First-principles data

formula, system, method, remark, result
single N-for-O substitution in an amorphous InGaZnO₄ model obtained by cooling at 270 K ps⁻¹, "where the removed O had bonds to Ga (1.83 Å), Zn (2.02 Å) and In (2.14 and 2.21 Å)", HISS, "a learned potential made the glass; not checked against measurements, and a related check on crystals missed; a single hole may be bound too weakly; one site in one model", transition level below conduction band (+1/0) 1.74 eV; transition level below conduction band (0/-1) 1.63 eV; transition level above valence band (+1/0) 1.83 eV; transition level above valence band (0/-1) 1.93 eV
self-trapped holes (a peroxide at charge +2) in amorphous In-Ga oxide (In:Ga = 1:2), "on atoms within a few Å of an O site at the top of the valence band, originally bonded to Ga at 1.80 Å, In at 2.13 Å, In at 2.20 Å", r²SCAN, "a learned potential made the glass; not checked against measurements, and a related check on crystals missed; a single hole may be bound too weakly; one site in one model", transition level below conduction band (+2/+1) 1.32 eV; transition level below conduction band (+1/0) 1.64 eV; transition level above valence band (+2/+1) 0.45 eV; transition level above valence band (+1/0) 0.13 eV
F_O in amorphous In-Ga-Zn-O (In:Ga:Zn = 5:1:3), O site with Zn–O bonds of 1.99 and 2.12 Å and In–O bonds of 2.08 and 2.19 Å before substitution, r²SCAN, a learned potential made the glass; not checked against measurements; one site in one model; may include the glass's own relaxation; in a larger cell the conduction band may take its electrons, transition level below conduction band (+1/-1) -0.88 eV
Cl on O's site in amorphous In-Ga-Zn oxide (In:Ga:Zn = 1:4:1), "at an O site originally bonded to Ga at 1.90 Å, Ga at 1.90 Å, Ga at 1.92 Å", HSE06 (relaxed in HSE06), a learned potential made the glass; not checked against measurements; one site in one model; may include the glass's own relaxation; includes a lasting rearrangement of the glass, transition level below conduction band (+1/-1) -0.20 eV
self-trapped holes (a peroxide at charge +2) in amorphous In-Ga-Zn oxide (In:Ga:Zn = 2:3:1), "on atoms within a few Å of an O site at the top of the valence band, originally bonded to Ga at 1.86 Å, Zn at 1.88 Å, In at 2.06 Å", DD-PBE0, "a learned potential made the glass; not checked against measurements, and a related check on crystals missed; a single hole may be bound too weakly; one site in one model; includes a lasting rearrangement of the glass; a lower form of another sort isn't counted", transition level below conduction band (+2/+1) 2.12 eV; transition level above valence band (+2/+1) 1.51 eV
nitrogen incorporated in place of oxygen in an amorphous Ga-Zn-O network (Ga-to-Zn ratio of 5 to 1), "O site, d(Ga–O) = 1.84, 1.86 Å and d(Zn–O) = 2.03 Å in the defect-free cell", HSE06 (relaxed in HSE06), "a learned potential made the glass; not checked against measurements, and a related check on crystals missed; the RPA puts such levels lower in energy; one site in one model", transition level below conduction band (+1/-1) 1.74 eV
interstitial O in non-crystalline Ga₂O₃, "at the position where it settles into a peroxide moiety at charge 0, one O bridging Ga atoms at 1.97 and 1.98 Å, the other bridging Ga atoms at 1.94 and 1.95 Å", HISS, "a learned potential made the glass; not checked against measurements, and a related check on crystals missed; one site in one model", transition level below conduction band (0/-2) 1.93 eV; transition level above valence band (0/-2) 2.71 eV
N_O in amorphous In-Ga-Zn-O (In:Ga:Zn = 3:1:2), "at the oxygen site with four indium nearest neighbours at 2.08, 2.16, 2.20 and 2.28 Å prior to defect formation", HSE06, "a learned potential made the glass; not checked against measurements, and a related check on crystals missed; the RPA puts such levels lower in energy; one site in one model", transition level below conduction band (+1/-1) 1.11 eV
N_O in amorphous In-Ga-Zn-O (In:Ga:Zn = 5:1:6), O site with Zn–O bonds of 1.99 and 2.12 Å and In–O bonds of 2.05 and 2.31 Å before substitution, DD-PBE0, "a learned potential made the glass; not checked against measurements, and a related check on crystals missed; one site in one model", transition level below conduction band (+1/-1) 0.91 eV; transition level above valence band (+1/-1) 2.05 eV
F_O in amorphous In-Ga-Zn-O (In:Ga:Zn = 2:1:3), "O site with Ga–O = 1.89 Å and In–O = 2.09, 2.19 Å before defect formation", r²SCAN, a learned potential made the glass; not checked against measurements; one site in one model; may include the glass's own relaxation; includes a lasting rearrangement of the glass; in a larger cell the conduction band may take its electrons, transition level below conduction band (+1/-1) -1.51 eV
nitrogen incorporated in place of oxygen in an amorphous Ga-Zn-O network (Ga-to-Zn ratio of 1 to 5), "at the oxygen site with four zinc nearest neighbours at 1.82, 2.05, 2.12 and 2.18 Å prior to defect formation", DD-PBE0, "a learned potential made the glass; not checked against measurements, and a related check on crystals missed; one site in one model", transition level below conduction band (+1/-1) 1.76 eV; transition level above valence band (+1/-1) 1.80 eV
N on O's site in amorphous In-Ga-Zn oxide (In:Ga:Zn = 3:1:1), "at an O site originally bonded to Zn at 1.92 Å, In at 2.06 Å, In at 2.08 Å", HSE06 (relaxed in HSE06), "a learned potential made the glass; not checked against measurements, and a related check on crystals missed; one site in one model", transition level below conduction band (+1/0) 0.72 eV; transition level below conduction band (0/-1) 0.65 eV; transition level above valence band (+1/-1) 1.54 eV; transition level above valence band (+1/0) 1.50 eV; transition level above valence band (0/-1) 1.58 eV
nitrogen incorporated in place of oxygen in an amorphous In-Zn-O network (In-to-Zn ratio of 1 to 1), O site with Zn–O bonds of 1.95 and 2.08 Å and In–O bonds of 2.07 and 2.14 Å before substitution, DD-PBE0, "a learned potential made the glass; not checked against measurements, and a related check on crystals missed; one site in one model", transition level below conduction band (+1/-1) 1.24 eV; transition level above valence band (+1/-1) 1.38 eV
self-trapped holes (a peroxide at charge +2) in amorphous In-Ga-Zn oxide (In:Ga:Zn = 10:1:1), "on atoms within a few Å of an O site at the top of the valence band, originally bonded to Ga at 1.89 Å, In at 2.10 Å, In at 2.25 Å, In at 2.38 Å", DD-PBE0, "a learned potential made the glass; not checked against measurements, and a related check on crystals missed; one site in one model; includes a lasting rearrangement of the glass", transition level below conduction band (+2/0) 1.50 eV; transition level above valence band (+2/0) 1.35 eV
N_O in amorphous In-Ga-Zn-O (In:Ga:Zn = 2:2:1), "O site, originally CN = 3 with r(O–In) = 2.05, 2.07, 2.14 Å", DD-PBE0, "a learned potential made the glass; not checked against measurements, and a related check on crystals missed; a single hole may be bound too weakly; one site in one model", transition level below conduction band (+1/0) 0.91 eV; transition level below conduction band (0/-1) 1.17 eV; transition level above valence band (+1/0) 2.44 eV; transition level above valence band (0/-1) 2.19 eV
N_O in amorphous In-Ga-Zn-O (In:Ga:Zn = 4:2:3), "O site, originally CN = 3 with r(O–In) = 2.07, 2.10, 2.17 Å", HSE06 (relaxed in HSE06), "a learned potential made the glass; not checked against measurements, and a related check on crystals missed; one site in one model", transition level below conduction band (+1/0) 0.62 eV; transition level below conduction band (0/-1) 0.36 eV; transition level above valence band (+1/-1) 1.78 eV; transition level above valence band (+1/0) 1.64 eV; transition level above valence band (0/-1) 1.91 eV